[r2SCAN] amorphous indium gallium zinc oxide with an atomic ratio of In:Ga:Zn = 3:1:2, O atom (bonded to 3 In; 2.73 Å from the defect) at interstitial H (charge -1; as a hydroxyl; nearest metals Zn at 2.3 Å, In at 2.4 Å, In at 2.7 Å, In at 2.8 Å and In at 3.0 Å) (remark: such values missed their lab check; a learned potential made the glass; metals trap two of the electrons, and in HSE06 such forms are almost never as stable as charge +1; includes a lasting rearrangement of the glass): ¹⁷O quadrupolar coupling constant C_Q = 5.08 MHz, quadrupolar asymmetry parameter η_Q = 0.47
[r²SCAN+rVV10] monoclinic (P21/c) ZrO2 with Zn on 3.12% of the cation sites and compensating vacancies on 1.56% of the O sites, stress-free, one quasi-random Zr31ZnO63 cell (remark: not checked against measurements): calculated bandgap (counting any defect levels) = 4.16 eV
[transition-state theory on HSE06-D3(BJ)//r²SCAN+rVV10 with a ωB97M-V cluster correction] Ge(111), with one Cl on each top Ge atom, etch step (*Ge)3GeCl + H2O(g) + H2O(g) → (*Ge)3Ge(OH) + HCl(g) + H2O(g) (H2O replacing Cl, with a second H2O as the proton's relay), 1.25 nm² cell (remark: r2SCAN+rVV10 missed its lab check on barriers; a lower path may exist; the products lie above the transition state): log10 of the elementary-step rate constant in s⁻¹ from the adsorbed state at T = 25 °C = -4.9, log10 of the elementary-step rate constant in s⁻¹ from the adsorbed state at T = 250 °C = 0.9, log10 of the elementary-step rate constant in s⁻¹ from the adsorbed state at T = 600 °C = 4.0
[ωB97M-V/SMD//B3LYP-D4 with 12 explicit outer waters] reaction [Ni(NO₃)₂(H₂O)₄] + NO₃⁻ ⇌ [Ni(NO₃)₃(H₂O)₃]⁻ + H₂O in aqueous solution, ligand, in any protonation state: nitrate (remark: this method missed its lab check; the method's mean absolute error on like measurements is 1.8 log units): log10 of the complex formation constant at 25 °C = -1.7, standard Gibbs free energy change for the reaction at 25 °C = 10.0 kJ/mol
[r²SCAN-D4//ωB97X-D3(BJ)] gas-phase dissociative ionization e⁻ + SiCl2(PMe3) → SiCl(PMe3) + Cl⁺ + 2 e⁻ (remark: not checked against measurements): thermodynamic energy threshold E_thr at 0 K = 17.16 eV
[r²SCAN+rVV10] Al₀.₆₇Sc₀.₃₃N (wurtzite), Si content 6.25% of cation sites, compensating cation vacancies 2.08% of cation sites, stress-free, Al₂₈Sc₁₆Si₃N₄₈ SQS supercell, one configuration: effective number of nearest neighbors of Al = 3.9, mean interatomic distance from Al to its bonded neighbors = 1.902 Å, effective number of nearest neighbors of Sc = 4.0, mean interatomic distance from Sc to its bonded neighbors = 2.077 Å, effective number of nearest neighbors of Si = 3.9, mean interatomic distance from Si to its bonded neighbors = 1.768 Å
[HSE06] ZrO₂ in the tetragonal P42/nmc structure with Yb replacing 12.5% of the cations, charge-balanced by vacancies on 3.12% of the O sites, stress-free, Zr₂₈Yb₄O₆₂ SQS supercell, one configuration (remark: not checked against measurements): ⟨ε_∞⟩ = 4.60
[B2GP-PLYP-D3(BJ)//ωB97X-D3(BJ)] gas-phase dissociative electron attachment e⁻ + InMe2(CH2tBu) → InMe(CH2tBu) + CH3⁻ (remark: not checked against measurements): thermodynamic energy threshold E_thr at 0 K = 2.68 eV
[optB88-vdW//r²SCAN+rVV10] bare Cu(111), MoCl5 adsorbed on a full inhibitor layer of 3-hexyne (bound by hexyne → C6H9* + ½ H2; 2.7 per nm²), 1.48 nm² cell (remark: not checked against measurements): adsorption energy for molecular (undissociated) adsorption, negative if favourable = -1.82 eV
[ωB97M-V//ωB97X-D3(BJ)] electron-induced heterolytic cleavage IrHF → IrH⁺ + F⁻ in the gas phase (remark: not checked against measurements; a ground state's spin is unsure): thermodynamic energy threshold E_thr at 0 K = 9.47 eV
[r2SCAN] tungsten disilicide (I4/mmm, no. 139), free-standing 0.68 nm thick (110) film, thickness: 3 atomic layers, top-side adsorbate: ordered F at 5.6 atoms/nm², temperature: 300 K, transport direction: [11̄1̄] (remark: not checked against measurements; magnetic here, unlike the bulk, perhaps spuriously): ballistic conductance divided by width (G_b/W) = 4.10 G₀/nm, conductance per unit cross-section in the ballistic limit = 0.466 ×10¹⁵ S/m², ratio of ballistic conductance per cross-sectional area to that of the bulk = 3.06, conductivity normalised by its bulk value at the same constant τ = 1.55, percentage of ballistic conductance carried by majority-spin electrons = 51 %, ballistic conductance relative to the clean film along the same crystal direction = 0.579
[r²SCAN-D4//ωB97X-D3(BJ)] gaseous IrCp(CO)(PF3), name: carbonyl(cyclopentadienyl)(trifluorophosphine)iridium (remark: not checked against measurements): ionization energy without geometry relaxation = 7.67 eV, adiabatic IE = 7.38 eV, adiabatic EA = 0.61 eV, VDE of the anion = 1.58 eV